Calculated properties

rVV10 gives a neutral S vacancy defect (VS) (6-fold site) in Bi₃S₂Te [P3̄m1] (simulation box of 48 atoms) a computed highest occupied to lowest unoccupied eigenvalue gap of 0.000 eV.

SOGGA predicts that Bi substituting for Te (BiTe) (site 3 of 6) in Cd₄SeTe₆Zn₃ [R3m] (1 in every 18 substituted) (remark: doubtful: the moment doesn't fit the electron count, so bands are partly filled on this k-mesh) has a computed highest occupied to lowest unoccupied eigenvalue gap of 0.000 eV.

HSE06+D3(BJ) gives Si substituting for Ga (next to 1 Au and 4 Te) in AuGaTe2 [P1] (1 in 8) a computed highest occupied to lowest unoccupied eigenvalue gap of 0.000 eV.

DFT-HSE06 predicts that Cd substituting for In (CdIn) (site 1 of 2) in Al₄AsIn₂N₅ [P3m1] (1 in every 6 substituted) has a computed highest occupied to lowest unoccupied eigenvalue gap of 0.000 eV.

DD-r2SCANH predicts that BiMg₂Na₃O₆ [C2/m] has a computed highest occupied to lowest unoccupied eigenvalue gap of 4.970 eV.

DFT-HSE06 gives S substituting for As (SAs) (site 1 of 2) in Al₄As₂InSb₃ [R3m] (doped with 12.5% sulfur) a computed highest occupied to lowest unoccupied eigenvalue gap of 0.000 eV.

DFT-PBEsol gives Pb substituting for Mg in MgScZrIr [F-43m] (1 in 8) a computed highest occupied to lowest unoccupied eigenvalue gap of 0.000 eV.

DFT-r2SCAN gives Fe substituting for Ti (FeTi) (6-fold site) in AlN₃Ti₄ [P6₃/mmc] (doped with 4.17% iron) (remark: doubtful: the moment doesn't fit the electron count, so bands are partly filled on this k-mesh) a computed highest occupied to lowest unoccupied eigenvalue gap of 0.000 eV.

DFT-HSE06 gives Be₆BrCd₂Te₁₁Zn₄ [Cm] (middle pair) a computed highest occupied to lowest unoccupied eigenvalue gap of 1.524 eV.

HSE06+D3(BJ) gives Ag substituting for Bi (AgBi) (6-fold site) in laitakarite (Bi₄Se₃) [R3̄m] (doped with 6.25% silver) a computed highest occupied to lowest unoccupied eigenvalue gap of 0.000 eV.

DFT-HSE06 predicts that Ru substituting for Mg (RuMg) in magnesium dicarbide [P4₂/mnm] (doped with 25% ruthenium) (remark: doubtful: the moment doesn't fit the electron count, so bands are partly filled on this k-mesh) has a computed highest occupied to lowest unoccupied eigenvalue gap of 0.000 eV, a net μ_spin per cell of 0.667 μB and a largest on-site spin moment of 0.675 μB.

HSE12s predicts that a neutral Mo interstitial (Moᵢ) in CaMo₆Te₆ [P6̄] (simulation box of 26 atoms) has a computed highest occupied to lowest unoccupied eigenvalue gap of 0.000 eV, a net μ_spin per cell of 2 μB and a largest on-site spin moment of 3.648 μB.

DFT-HSE06 predicts that Sn substituting for Ga (site 2 of 2) in AgAuGa2Se4 [I-4] (25% Sn) has a computed highest occupied to lowest unoccupied eigenvalue gap of 0.000 eV.

PBEsol+D3(BJ) gives Tl substituting for In (TlIn) (site 1 of 4) in Ga₄In₄Se₇Te [P1] (1 in every 8 substituted) a computed highest occupied to lowest unoccupied eigenvalue gap of 0.025 eV.

DD-PBE0 gives Ti substituting for Hg in Cu2HgSiS4 [Pmn21] (1 in 4) a computed highest occupied to lowest unoccupied eigenvalue gap of 0.663 eV, a net μ_spin per cell of 2 μB and a largest on-site spin moment of 1.508 μB.

DFT-r2SCAN predicts that VMo2CrO6 [R3] (remark: doubtful) has a computed highest occupied to lowest unoccupied eigenvalue gap of 0.000 eV.

HISS gives P substituting for O (P_O) (site 1 of 3) in BaO₈TiV₂ [C2/m] (1 in every 32 substituted) a computed highest occupied to lowest unoccupied eigenvalue gap of 1.166 eV, a net μ_spin per cell of 1 μB and a largest on-site spin moment of 0.650 μB.

GAM predicts that a neutral As vacancy defect (VAs) (next to 4 Al) in Al₅As₃InSb₃ [P3m1] (simulation box of 36 atoms) has a computed highest occupied to lowest unoccupied eigenvalue gap of 0.000 eV.

DFT-PBEsol predicts that a neutral Ge interstitial (Geᵢ) in AsGeW [C2/m] (simulation box of 36 atoms) has a computed highest occupied to lowest unoccupied eigenvalue gap of 0.000 eV.

DFT-PBEsol predicts that Cu substituting for Sn (CuSn) in Cl₆SnZr [R3̄] (1 in every 4 substituted) has a computed highest occupied to lowest unoccupied eigenvalue gap of 0.334 eV.

SG4 predicts that Pd substituting for Cu (PdCu) in stannite Cu₂GeTe₄Zn (doped with 12.5% palladium) has a computed highest occupied to lowest unoccupied eigenvalue gap of 0.000 eV.

DFT-HSE06 gives Ir substituting for Li (IrLi) in ilmenite lithium metaniobate (1 in every 8 substituted) a computed highest occupied to lowest unoccupied eigenvalue gap of 0.000 eV.

DFT-HSE06 predicts that In5As2Sb3 [Cm] has a computed highest occupied to lowest unoccupied eigenvalue gap of 0.170 eV.

DFT-PBEsol predicts that Ti substituting for Y (TiY) in O₆ScY₃ [R3̄] (1 in every 12 substituted) has a computed highest occupied to lowest unoccupied eigenvalue gap of 0.256 eV.